Computed values

bare Ru(0001) surface, band of the rock of CH3 bonded to C (4 modes per cell) at the reacting site after the step ZnEt* → Zn* + Et* (earlier: ZnEt2 dissociates at its bond to Et), 1.0 nm² cell
functional: r2SCAN+rVV10
remark: such values missed their lab check in r2SCAN+rVV10; the product may have lower forms
intensity-weighted band center in the harmonic approximation: 998 1/cm
ω_harm (D in place of H): 753 1/cm

β-Si3N4(0001) with 6.0 NH2/nm² and 6.0 NH/nm², band of the wag of CH2 bonded to C and N (mixed with the umbrella of CH3 bonded to C; 2 modes per cell) at the reacting site before the step N-Hf(NH2)(NEtMe)2* + NH3 → N-Hf(NH2)2(NEtMe)* + HNEtMe (earlier: Hf(NEtMe)4 binds at N-H and loses NEtMe as HNEtMe, then NH3 replaces the grafted group's NEtMe with NH2, releasing HNEtMe), 1.5 nm² cell
functional: GGA-PBEsol
remark: such values missed their lab check in r2SCAN+rVV10
intensity-weighted band center in the harmonic approximation: 1330 1/cm

ferroelectric orthorhombic hafnium dioxide, (Sc_Hf + H_i) complex, charge -2, C1 symmetry, local vibrational mode: the 2nd highest of 3
functional: HSE06 at r2SCAN's lattice
harmonic wavenumber: 1375 1/cm

α-cristobalite SiO2(101) with 4.9 single silanols per nm², band of the Si-O stretch of OH bonded to Si (mixed with the bend of OH bonded to Si; motion of the slab's own bonds; 10 modes per cell) at the reacting site before the step O-H* + RuCpEt(CO)2 → O-Ru(C5H5)(CO)2* + C2H6, 1.6 nm² cell
functional: GGA-PBEsol
remark: such values missed their lab check in r2SCAN+rVV10
intensity-weighted band center in the harmonic approximation: 913 1/cm

amorphous InGaZnO4 surface with 6.9 OH groups per nm², band of the bend of OH bonded to Ga (mixed with the bend of OH bonded to two Zn; one mode per cell) at the reacting site before the step O-SiH2(NEt2)* + H2O → O-SiH2(OH)* + HNEt2 (earlier: SiH2(NEt2)2 binds at O-H and loses NEt2 as HNEt2), 1.2 nm² cell
functional: rev-vdW-DF2
remark: such values missed their lab check in r2SCAN+rVV10; one small patch, and a learned potential made the glass
harmonic wavenumber: 829 1/cm

bare GaN(10-10), band of the Mo-O stretch of O bonded to Ga and Mo (one mode per cell) at the reacting site after the step MoO2Cl2 → MoO2Cl* + Cl*, 1.0 nm² cell
functional: r2SCAN+rVV10
remark: the product may have lower forms
harmonic wavenumber: 805 1/cm

H-terminated Si(100)-(2×1) (one H per dimer atom), band of the skeletal bend at C bonded to two C and O (mixed with the skeletal bend at Ir bonded to four O and Si; the 4th highest in wavenumber of 4 such; 2 modes per cell) at the reacting site after the step Si-H* + Ir(acac)3 → Si-Ir(acac)2* + Hacac, 1.2 nm² cell
functional: r2SCAN+rVV10
remark: the product may have lower forms
intensity-weighted band center in the harmonic approximation: 439 1/cm
ω_harm (D in place of H): 404 1/cm

bare Mo(110) surface, band of the Mo-O stretch of O bonded to C and three Mo (the higher in wavenumber of 2 such; one mode per cell) at the reacting site before the step OMe* + H* → MeOH (earlier: MeOH dissociates at a bond to H), 1.1 nm² cell
functional: rev-vdW-DF2
remark: such values missed their lab check in r2SCAN+rVV10
harmonic wavenumber: 383 1/cm

molybdenite (molybdenum(IV) sulfide) in P63/mmc, (N_S + Ta_Mo) complex, 2H polytype, at the measured lattice, charge -1, Cs symmetry, local vibrational mode: the highest of 3, mainly a stretch of Ta-N
functional: r²SCAN
harmonic wavenumber: 606 1/cm
localised-mode wavenumber in the harmonic approximation for ¹⁵N rather than ¹⁴N on the defect's N site: 588 1/cm

zinc-blende indium(III) phosphide, (Be_In + P_In) complex, charge +1, Cs symmetry, local vibrational mode: the 2nd highest of 14 found about its light atoms
functional: RPBE at r2SCAN's lattice
remark: further local modes may be missing; the cell may be too small
harmonic wavenumber for a supercell of 64 lattice sites with single-k-point sampling: 474 1/cm

bixbyite indium sesquioxide, (Si_In + Si_In) complex, charge +2, C1 symmetry, local vibrational mode: the 7th highest of 8 found about its light atoms
functional: r²SCAN
remark: its lab check passed, but had no case like this; further local modes may be missing
harmonic wavenumber: 705 1/cm
harmonic LVM frequency (²⁸Si → ³⁰Si at both defect Si atoms): 701 1/cm

zinc-blende GaAs in F-43m, N on As's site next to interstitial H, charge 0, C3v symmetry, local vibrational mode: the 2nd highest of 4, a bend or wag of H across its bond to N, 2-fold degenerate
functional: PBEsol at r2SCAN's lattice
harmonic wavenumber for a supercell of 64 lattice sites with single-k-point sampling: 909 1/cm

bare Rh(111), band of the bend of CH bonded to two C and Rh (mixed with the C-C stretch of CH bonded to two C and Rh; the 3rd highest in wavenumber of 6 such; 2 modes per cell) at the reacting site after the step RuCp2 → Ru(C5H5)* + C5H5*, 1.0 nm² cell
functional: rev-vdW-DF2
remark: such values missed their lab check in r2SCAN+rVV10; the product may have lower forms
intensity-weighted band center in the harmonic approximation: 1024 1/cm

cubic BAs in F-43m, Si on B's site next to interstitial H, charge 0, C3v symmetry, local vibrational mode: the highest of 4, mainly a stretch of Si-H
functional: RPBE at r2SCAN's lattice
harmonic wavenumber for a supercell of 64 lattice sites with single-k-point sampling: 1807 1/cm

Cu2O (dicopper oxide) in Pn-3m, (N_O + H_i) complex, charge 0, Cs symmetry, local vibrational mode: the 2nd highest of 5, a bend or wag of H across its bond to N
functional: HSE06 at r2SCAN's lattice
remark: the structure may be metastable in r2SCAN
harmonic wavenumber: 882 1/cm

bare Ir(111) surface, band of the antisymmetric N-C stretch of CH3 bonded to N (mixed with the rock of CH3 bonded to N; the lower in wavenumber of 2 such; one mode per cell) at the reacting site before the step NMe2* + H* → HNMe2 (earlier: HNMe2 dissociates at a bond to H), 1.0 nm² cell
functional: r2SCAN+rVV10
remark: such values missed their lab check in r2SCAN+rVV10
harmonic wavenumber: 1011 1/cm
ω_harm (D in place of H): 794 1/cm

zinc-blende cadmium(II) telluride in F-43m, (Va_Te + H_i) complex, charge -1, C2v symmetry, local vibrational mode: the highest of 3, an asymmetric Cd-H-Cd stretch
functional: HSE06 at r2SCAN's lattice
remark: the cell may be too small; rough, as the stretch pulls hard on its neighbours
harmonic wavenumber for a supercell of 64 lattice sites with single-k-point sampling: 1208 1/cm

4H-SiC in P63mc, Mg on Si's site next to P on Si's site, 4H polytype, charge -1, C1 symmetry, local vibrational mode: the 2nd highest of 2, mostly of atoms other than the defect's P, in a phonon gap
functional: PBEsol at r2SCAN's lattice
remark: its lab check passed, but had no case like this
harmonic wavenumber: 663 1/cm

2H-WS2 in P63/mmc, C on S's site next to N on S's site, 2H polytype, at the measured lattice, charge -1, C3v symmetry, local vibrational mode: the 3rd highest of 4, 2-fold degenerate
functional: HSE06
harmonic wavenumber: 676 1/cm

cubic scandium(III) oxide in Ia-3, (Mg_Sc + H_i) complex, charge 0, C1 symmetry, local vibrational mode: the 2nd highest of 3, a bend or wag of H across its bond to O
functional: PBEsol at r2SCAN's lattice
harmonic wavenumber: 1202 1/cm

β-Ga2O3(010) with no adsorbed species, band of the rock of CH3 bonded to Si (mixed with the antisymmetric Si-C stretch of CH3 bonded to Si; the 2nd highest in wavenumber of 3 such; 2 modes per cell) at the reacting site after the step SiMe3(NMe2) → SiMe3* + NMe2*, 1.4 nm² cell
functional: r2SCAN+rVV10
remark: such values missed their lab check in r2SCAN+rVV10; the product may have lower forms
intensity-weighted band center in the harmonic approximation: 751 1/cm
ω_harm (D in place of H): 619 1/cm